Simulation summary

We ran GGA-PBEsol on MgZn$_{3}$O$_{4}$ (Pm) and found that its energy relative to the Pc order is 0.156 meV/atom.